Computed values

At the ωB97M(2) with measured sublimation enthalpies and rev-vdW-DF2's formation energy of the solid level, the reaction 2 Ru(EtCp)2(g) + 3 SiH2Cl2(g) → Ru2Si3(s) + 4 cyclo[C(CHCH3)CHCHCHCH](g) + 2 H2(g) + 6 HCl(g) (remark: the same calculation in ωB97M-V missed its lab check) shows a reaction enthalpy at 298 K of 7.63 eV.

According to RPBE//r²SCAN+rVV10, the reaction C4H10O3P* → C4H10O2P* + O* at a full inhibitor layer of butylphosphonic acid (bound by BuPO3H2 → PC4H10O3* + ½ H2; 5.4 per nm²) on bare Cu(111) (1.48 nm² cell) (remark: r2SCAN+rVV10 missed its lab check on layers' densities and losses; other bonds change too) has an activation energy of 2.67 eV.

At the HSE06 level, a Ca_{Al} center in wurtzite AlN (μ_tot(q = 0) = 1 μB, μ_tot(q = -1) = 0 μB) (remark: such values missed their lab check) shows a full width at half maximum of the emission band at 0 K for electron capture at charge 0 of 0.55 eV.

At the r²SCAN+rVV10 with PBEsol's Born charges and ε∞ level, a rutile (100) TiO2/HfO2 SL (5 and 1 cation planes in turn, stress-free, space group P2, the ideal rutile cell's axes, single domain at 0 K and fixed strain) (remark: this method missed its lab check; the rutile cell can't hold a distortion that may lower it; functionals disagree on whether it's polar; the cell is polar, so this may be a frozen ferroelectric's response; undoped rutile TiO2 comes out much too soft) shows an avg. static dielectric constant κ of 237, an out-of-plane static relative permittivity of 104, an εs along a of 104, a static dielectric tensor component εbb of 141 and a static permittivity parallel to the c axis of 465.

At the RPBE//r²SCAN+rVV10 level, the etch step (*O)3Si(OH) + HF(g) → (*O)3SiF + H2O(g) (HF replacing OH, with a neighbouring group of the surface as the proton's relay) on α-quartz SiO2(10-10) with 7.6 vicinal silanols per nm² (1.31 nm² cell) (remark: r2SCAN+rVV10 missed its lab check on barriers; a higher saddle may lie on the way) shows an activation energy from the adsorbed state of 2.20 eV, an E(TS) − E(separated reactants) of 1.88 eV, a reverse barrier from the adsorbed products of 1.90 eV and an effective activation energy Ea,eff (largest rise from any state to any subsequent state, desorption included) of 2.20 eV.

According to r²SCAN + transition-state theory, H interstitial in amorphous In-Ga-O (In:Ga = 1:5) (sample-averaged) (remark: a learned potential made the glass; the activation energy is too high, to judge by measurements) has a log10 of the defect diffusion coefficient in cm²/s at 100 °C, with the Fermi level at the CBM and trapping at charge -1 of -19.5, a log10 of the defect diffusion coefficient in cm²/s at 200 °C, with the Fermi level at the CBM and trapping at charge -1 of -15.7, a log10 of the defect diffusion coefficient in cm²/s at 300 °C, with the Fermi level at the CBM and trapping at charge -1 of -13.2 and a log10 of the defect diffusion coefficient in cm²/s at 400 °C, with the Fermi level at the CBM and trapping at charge -1 of -11.5.

At the G0W0 from r²SCAN + r²SCAN relaxation energies level, a Ru_{Al} center in alpha-Al2O3 (remark: less sure for a partly filled d or f shell; the host's gap may be too narrow; not converged with the cell's size; not checked against measurements) shows a trap level Et − Ev (0/-1) of 5.30 eV.

According to r²SCAN molecular dynamics, the Ge PKA in ordered Si0.5Ge0.5 [F-43m, no. 216] (PKA coordinated by 4 Si, 144-atom supercell, 0 K, recoil direction [0.32 -0.48 1], 26° from the direction to a bonded neighbor, impact parameter 1.1 Å with the Si atom 2.2 Å ahead, single trajectory, PKA energy 17.2 eV) has a PKA displacement magnitude Δr(t = 59.49 fs) of 2.47 Å, a PKA displacement magnitude Δr(t = 92 fs) of 3.19 Å, a PKA displacement magnitude Δr(t = 131.75 fs) of 3.51 Å, a PKA displacement magnitude Δr(t = 201.3 fs) of 2.85 Å, a PKA displacement magnitude Δr(t = 295.7 fs) of 1.69 Å and a PKA displacement magnitude Δr(t = 444.75 fs) of 0.11 Å.

According to PBE0-D3(BJ), the gas-phase reaction MnCl → Mn + Cl has a Mn-L bond length in the reactant (L = leaving ligand, bound through Cl) of 2.233 Å, a total Mayer-Wiberg bond order to the leaving ligand of 0.53, a relaxed force constant (1/compliance constant) of the scissile bond of 183 N/m, a Q_Bader(L), L = leaving ligand, reactant geometry of -0.71 e and a De (frozen fragment geometries) of 370 kJ mol⁻¹.

According to optB88-vdW//rev-vdW-DF2, the elementary step Rh(C2H5)Cl2* + H* → RhCl2* + C2H6* on Rh(111) (remark: this method puts whole depositions too far uphill) has an energy of reaction with all species adsorbed separately of -0.15 eV.

At the ωB97X-D3(BJ) level, the gas-phase ligand-exchange reaction SiF4 + Si2H6 → SiHF3 + SiH3SiH2F shows a Si-H distance (new bond, first product) of 1.46 Å, a MBO(Si–H) for the new bond in the first product of 0.97, a Si Hirshfeld charge (first product) of 0.61 e, a Si-F distance (new bond, second product) of 1.61 Å, a Mayer bond order of the new Si-F bond in the second product of 1.06 and a q(Si) (Hirshfeld, reaction site, second product) of 0.33 e.

According to transition-state theory on r²SCAN+rVV10, MoO2Cl2 adsorbed on a full inhibitor layer of acetic acid (bound by AcOH + OH* → C2H3O2* + H2O; 4.1 per nm²), less one molecule per cell, on OH-terminated amorphous TiO2 (4.1 OH nm⁻²) (in-plane cell area 1.46 nm²) (remark: not checked against measurements; one patch of a glass that a learned potential made; with estimated vibrations) has an Arrhenius activation energy Ea,des for desorption of the intact molecule, T = 400 °C of 0.98 eV, a log10 A (s⁻¹), molecular desorption, 400 °C of 17.9, a log10 of the rate coefficient for molecular desorption in s⁻¹ at 250 °C of 8.4, a log10 of the rate coefficient for molecular desorption in s⁻¹ at 400 °C of 10.5 and a log10 of the rate coefficient for molecular desorption in s⁻¹ at 550 °C of 11.8.